Computed values

Task: estimate the LAK ΔSCF on r2SCAN geometries result for a Ga atom (neighbours O at 1.79, 1.85, 1.86 and 1.94 Å; nearest metal Zn at 2.76 Å; 1.73 Å from the defect) at an O vacancy (charge +2; the missing O was bonded to 2 In and 1 Ga; nearest metals Ga at 1.7 Å, In at 2.5 Å, In at 2.7 Å, Zn at 3.1 Å and In at 3.4 Å) in amorphous InGaZnO4 of low density (4.75 g/cm³) (remark: not checked against measurements; a learned potential made the glass; without the cell's charged background, about 0.2 eV higher per unit of positive charge).
Answer: Ga 2p BE shift vs. mean Ga BE of the defect-free film 0.58 eV

Q: What does r2SCAN ΔSCF give for oxygen replacing phosphorus in zinc-blende gallium phosphide (charge -1, atom: Ga with 1 O at 2.07 Å, 2 P at 2.47 Å and 1 Ga at 2.65 Å, 2.1 Å from the defect) (remark: such values missed their lab check, which had only other elements)?
A: The Ga 2p BE shift vs. pristine crystal is -0.47 eV, the Ga 2p BE shift due to initial-state effects, relative to the perfect lattice is -0.52 eV and the ΔEB(Ga 2p) due to final-state effects (vs. the pristine host) is 0.05 eV.

Task: estimate the LAK ΔSCF on r2SCAN geometries result for a metal with a share of the trapped electrons at an O vacancy holding one H (charge -1; with two electrons trapped on metals) in a-InGaZnO (In:Ga:Zn = 1:3:2) (remark: not checked against measurements; a learned potential made the glass; without the cell's charged background, about 0.2 eV higher per unit of positive charge; some sites may ionize in a larger cell; some sites aren't minima in HSE06; some sites include a lasting rearrangement of the glass; most sites are probably less stable than at charge +1).
Answer: Ga 2p core-level shift (CLS) averaged over 14 Ga sites and referenced to the mean Ga binding energy in the defect-free film -0.60 eV, minimum Ga 2p core-level shift (CLS) across 14 Ga sites, referenced to the mean Ga binding energy in the defect-free film -1.36 eV and Ga 2p BE shift vs. the defect-free film's Ga mean (highest of 14 sites occupied by Ga) 0.09 eV

Q: What does r2SCAN ΔSCF give for a Ga atom (neighbours O at 1.83, 1.85, 1.85 and 1.90 Å; nearest metal Ga at 2.80 Å) in amorphous Ga2O3 (defect-free, quenched sample 1) (remark: not checked against measurements; a learned potential made the glass)?
A: The Ga 2p BE shift vs. mean Ga BE of the defect-free film is 0.18 eV.

Q: What does HSE06 ΔSCF give for a Ga atom (bonded to 3 As at 2.38 to 2.45 Å; 3.1 Å from the defect's centre; 3.1 Å into the In0.5Ga0.5As from the interface) at an As vacancy (charge +1; 4.8 Å into the In0.5Ga0.5As from the interface) in a stack of Al2O3/cation-terminated In0.5Ga0.5As(001) (remark: atoms' shifts narrowly missed their lab check; one small model of the interface; the alloy is an ordered stand-in)?
A: The Ga 2p chemical shift relative to the same atom in the absence of the defect is 0.73 eV.

Task: estimate the HSE06 ΔSCF on r2SCAN geometries result for a Ga atom (neighbours O at 1.84, 1.86 and 1.90 Å; H at 1.53 Å; nearest metal Zn at 2.99 Å; 1.53 Å from the defect) at an O vacancy holding two H (charge 0; as two H on metals; the missing O was bonded to 1 In, 1 Ga and 1 Zn; nearest metals Ga at 2.2 Å, Zn at 2.2 Å, In at 2.3 Å, Zn at 3.3 Å and Zn at 3.5 Å) in a-InGaZnO (In:Ga:Zn = 1:3:6) (remark: not checked against measurements; a learned potential made the glass).
Answer: Ga 2p BE shift vs. mean Ga BE of the defect-free film -0.29 eV

Task: estimate the HSE06 ΔSCF on r2SCAN geometries result for O on N's site next to P on N's site in wurtzite GaN [P63mc] (charge +1, atom: Ga with 2 N at 1.91 Å, 1 O at 2.02 Å and 1 P at 2.20 Å, 2.0 Å from the defect) (remark: such values missed their lab check, which had only other elements).
Answer: Ga 2p BE shift vs. pristine crystal 0.79 eV

Task: estimate the HSE06 ΔSCF on r2SCAN geometries result for a Ga atom (with a share of the trapped electrons; neighbours O at 1.89, 2.01 and 2.06 Å; nearest metal Ga at 2.63 Å; 1.43 Å from the defect) at an O vacancy (charge 0; the missing O was bonded to 2 Ga and 1 Zn; nearest metals Ga at 1.4 Å, Ga at 1.5 Å, Zn at 2.1 Å, Ga at 2.8 Å and Ga at 3.7 Å) in a-InGaZnO (In:Ga:Zn = 2:1:1) (remark: not checked against measurements; a learned potential made the glass).
Answer: Ga 2p BE shift vs. mean Ga BE of the defect-free film -0.09 eV

Q: What does PBEsol ΔSCF on HSE06 geometries give for a Ga atom (bonded to 1 H at 1.54 Å and 3 N at 1.97 to 1.98 Å; 0.9 Å into the Al0.25Ga0.75N from the interface at the Ga face (0001) of Al0.25Ga0.75N) in a stack of Al2O3/Al0.25Ga0.75N(0001) interface (remark: atoms' shifts narrowly missed their lab check; one small model of the interface; the glass has partly ordered)?
A: The Ga 2p BE shift (reference: mean peak position inside the Al0.25Ga0.75N) is -0.20 eV, the initial-state (IS) term of the Ga 2p core-level shift (CLS) with the mean line inside the Al0.25Ga0.75N set to zero is -0.18 eV and the screening contribution to the Ga 2p binding energy shift relative to the average in the Al0.25Ga0.75N interior is -0.02 eV.

Task: estimate the r2SCAN ΔSCF result for a Ga atom (with a share of the trapped electrons; neighbours O at 1.81 and 1.87 Å; nearest metal In at 2.80 Å; 2.3 Å from the defect) at an O vacancy holding one H (charge -1; as H on metal; the missing O was bonded to 1 In, 1 Ga and 2 Zn; nearest metals Zn at 2.0 Å, In at 2.1 Å, Zn at 2.3 Å, Ga at 2.4 Å and Zn at 2.9 Å) in a-InGaZnO (In:Ga:Zn = 5:1:6) (remark: not checked against measurements; a learned potential made the glass; it may ionize in a larger cell; metals trap two of the electrons, and in HSE06 such forms are almost never as stable as charge +1; without the cell's charged background, about 0.2 eV higher per unit of positive charge).
Answer: Ga 2p BE shift vs. mean Ga BE of the defect-free film -0.20 eV

Task: estimate the HSE06 ΔSCF on r2SCAN geometries result for a Ga atom (neighbours O at 1.87, 1.87, 1.98 and 2.12 Å; H at 1.73 Å; nearest metal Zn at 3.02 Å; 1.63 Å from the defect) at an O vacancy holding two H (charge +2; as one H on metal and a hydroxyl; the missing O was bonded to 3 Ga; nearest metals Ga at 1.6 Å, Ga at 2.0 Å, Ga at 2.3 Å, Zn at 3.1 Å and Ga at 3.2 Å) in amorphous Ga-Zn-O with Ga:Zn = 2:1 (remark: not checked against measurements; a learned potential made the glass; without the cell's charged background, about 0.2 eV higher per unit of positive charge).
Answer: Ga 2p BE shift vs. mean Ga BE of the defect-free film 0.78 eV

Q: What does r2SCAN ΔSCF on HSE06 geometries give for a Ga atom (bonded to 4 N at 1.94 to 1.95 Å; 6.1 Å into the GaN from the interface at the Ga face (0001) of GaN) in a stack of Al2SiO5/GaN(0001) interface (remark: atoms' shifts narrowly missed their lab check; one small model of the interface)?
A: The Ga 2p BE shift (reference: mean peak position inside the GaN) is 0.00 eV.